First-principles data

With transition-state theory on r2SCAN+rVV10, we obtain for a single Al adatom at an A step (with a square microfacet) of Ag(111) (remark: this method missed its lab check on barriers; the adatom is metastable, as it's lower once it enters or rearranges the surface) a jump rate per path over the step edge to the lower terrace at 25 °C of 980000 s⁻¹, a jump rate per path over the step edge to the lower terrace at 100 °C of 2e+07 s⁻¹, a jump rate per path over the step edge to the lower terrace at 250 °C of 6.2e+08 s⁻¹ and a jump rate per path over the step edge to the lower terrace at 400 °C of 4.2e+09 s⁻¹. Calculations on a single Rh adatom at a close-packed step of Nb(110) with transition-state theory on RPBE with PBEsol's prefactor (remark: the same calculation in r2SCAN+rVV10 missed its lab check on barriers; the slab's magnetism may be an artefact) yield a jump rate per path over the step edge to the lower terrace at 25 °C of 5.1e-09 s⁻¹, a jump rate per path over the step edge to the lower terrace at 100 °C of 6.7e-05 s⁻¹, a jump rate per path over the step edge to the lower terrace at 250 °C of 3.3 s⁻¹ and a jump rate per path over the step edge to the lower terrace at 400 °C of 1300 s⁻¹. Calculations on an isolated Mo adatom at the B-type step (triangular microfacet) on Os(0001) with transition-state theory on r2SCAN+rVV10 (remark: this method missed its lab check on barriers) yield a jump rate per path over the step edge to the lower terrace at 25 °C of 2.3 s⁻¹, a jump rate per path over the step edge to the lower terrace at 100 °C of 650 s⁻¹, a jump rate per path over the step edge to the lower terrace at 250 °C of 410000 s⁻¹ and a jump rate per path over the step edge to the lower terrace at 400 °C of 1.4e+07 s⁻¹. With transition-state theory on PBEsol, we obtain for an isolated Sb adatom at the B-type step (triangular microfacet) on Ti(0001) (remark: the same calculation in r2SCAN+rVV10 missed its lab check on barriers; the prefactor is assumed, and may be tenfold off) a jump rate per path over the step edge to the lower terrace at 25 °C of 0.45 s⁻¹, a jump rate per path over the step edge to the lower terrace at 100 °C of 150 s⁻¹, a jump rate per path over the step edge to the lower terrace at 250 °C of 120000 s⁻¹ and a jump rate per path over the step edge to the lower terrace at 400 °C of 4.8e+06 s⁻¹. Calculations on a single Co adatom at a B step (with a triangular microfacet) of Ru(0001) with transition-state theory on r2SCAN+rVV10 with PBEsol's prefactor (remark: this method missed its lab check on barriers; the program warned about an electronic state; the slab's magnetism may be an artefact) yield a jump rate per path over the step edge to the lower terrace at 25 °C of 70 s⁻¹, a jump rate per path over the step edge to the lower terrace at 100 °C of 9300 s⁻¹, a jump rate per path over the step edge to the lower terrace at 250 °C of 2.4e+06 s⁻¹ and a jump rate per path over the step edge to the lower terrace at 400 °C of 5.4e+07 s⁻¹. With transition-state theory on r2SCAN+rVV10 with RPBE's prefactor, we obtain for a single Hf adatom at a close-packed step of fcc Co(100) (remark: this method missed its lab check on barriers; the adatom is metastable, as it's lower once it enters or rearranges the surface) a jump rate per path over the step edge to the lower terrace at 25 °C of 0.00013 s⁻¹, a jump rate per path over the step edge to the lower terrace at 100 °C of 0.22 s⁻¹, a jump rate per path over the step edge to the lower terrace at 250 °C of 1000 s⁻¹ and a jump rate per path over the step edge to the lower terrace at 400 °C of 110000 s⁻¹. Calculations on a single Bi adatom at a close-packed step of Ni(100) with transition-state theory on RPBE (remark: the same calculation in r2SCAN+rVV10 missed its lab check on barriers) yield a jump rate per path over the step edge to the lower terrace at 25 °C of 0.00028 s⁻¹, a jump rate per path over the step edge to the lower terrace at 100 °C of 0.41 s⁻¹, a jump rate per path over the step edge to the lower terrace at 250 °C of 1700 s⁻¹ and a jump rate per path over the step edge to the lower terrace at 400 °C of 170000 s⁻¹.